Computed values

With r2SCAN meta-GGA, we obtain for LiPbMnTa₂S₅ [P3m1, trigonal] a density of 6.92 g/cm3, an energy above the lowest-energy combination of other phases of 47 meV per atom, a cohesive energy per atom of 4.99 eV per atom and a density of states at the Fermi level of 0.16 per eV per atom.

Calculations on NbMn₂(331) surface [Fd3̄m, cubic] with r2SCAN+rVV10 yield a specific surface energy of 2.73 J m⁻².

Calculations on LiBC7 [Pnma] with BEEF-vdW yield an average volume per atom of 9.3 Å³/atom.

Calculations on Cs2BaI4 [I-42d] with r2SCAN meta-GGA yield a density of 4.43 g/cm3, an energy above the lowest-energy combination of other phases of 24 meV per atom and a cohesive energy per atom of 3.11 eV per atom. Experiment gives Cs2BaI4 (phase not stated) a density of 4.5 g/cm³ (Eu-doped).

Calculations on Ba2SnO3 [P21/c] with r2SCAN meta-GGA yield an average volume per atom of 20.7 Å³/atom.

With r2SCAN meta-GGA, we obtain for Ca₃RhBi₃ [P2₁/m, monoclinic] an average volume per atom of 29.8 Å³/atom.

Calculations on Zr₅GaBi [P6̄, hexagonal] with r2SCAN meta-GGA yield an average volume per atom of 22.5 Å³/atom.

Calculations on CuPdTe₃ [R3̄m, rhombohedral] with r2SCAN+rVV10 yield a density of 7.69 g/cm3, an energy above the lowest-energy combination of other phases of 3 meV per atom, a cohesive energy per atom of 3.45 eV per atom and a density of states at the Fermi level of 0.46 per eV per atom.

With a test of r2SCAN's magnetic order (no splitting calculated), we obtain for CrThS₃ [Pnma, orthorhombic] a HSE06-calculated average altermagnetic (AM) splitting of opposite-spin bands of 0.000 eV.

With r2SCAN+rVV10, we obtain for GaNbMoO₇ [P3̄, trigonal] a density of 4.90 g/cm3, an energy above the lowest-energy combination of other phases of 68 meV per atom and a cohesive energy per atom of 5.92 eV per atom.

Calculations on ZrMn₂FeIr₄Ga₂ [P4/mmm, tetragonal] with r2SCAN meta-GGA yield a calculated VBM–CBM gap of 0.00 eV.

With r2SCAN meta-GGA, we obtain for ScFeOs₂ [Fm3̄m, cubic] an average volume per atom of 14.8 Å³/atom.

Calculations on Ti₄Ta₇Mn [P4/mmm, tetragonal] with r2SCAN meta-GGA yield a largest atom-resolved magnetic moment of 3.63 μB, a Js of 0.00 T, a magnitude of the spin polarization at the Fermi level of 0.00 % and a min(E_non-FM) − EFM of -79 meV per magnetic atom.

Calculations on TlPr2MnTe5 [Pmmn] with r2SCAN meta-GGA yield a ΔHf of -1.16 eV per atom.

Calculations on NbNi₃Se₅ [P3m1, trigonal] with r2SCAN+rVV10 yield a density of 6.96 g/cm3, an energy above the lowest-energy combination of other phases of 79 meV per atom, a cohesive energy per atom of 4.40 eV per atom and a density of states at the Fermi level of 0.39 per eV per atom.

Calculations on CaBe2P2 [P-3m1] with AFQMC on cohesion (with the RPA's size correction) yield an AFQMC atomization energy per atom of 4.05 eV per atom and a relative correlation contribution to the cohesive energy of 36 %.